Within PBE, VScZr5Te2 (space group Amm2, No. 38) (remark: doubtful: it includes the strain energy of another functional's geometry) is found to have an energy of mixing from Zr6VTe2 and Sc6VTe2 in the P-62m structure of 16.77 meV/atom.

Within r2SCAN+rVV10, VSc4Zr2Te2 (space group Amm2, No. 38) (remark: doubtful: it includes the strain energy of another functional's geometry) is found to have an energy of mixing from Zr6VTe2 and Sc6VTe2 in the P-62m structure of -30.02 meV/atom.